Simulation summary

TiTaNb<sub>2</sub>C<sub>4</sub> in I-4m2 by PET-OMAD-S (machine-learned potential) => ΔH<sub>f</sub> -0.76 eV atom⁻¹
CsK<sub>3</sub>F<sub>4</sub> in Pm-3m by DFT-r2SCAN (remark: doubtful: it includes the strain energy of another functional's geometry) => excess enthalpy over a mechanical mixture of Fm-3m CsF and Fm-3m KF 58.98 meV per atom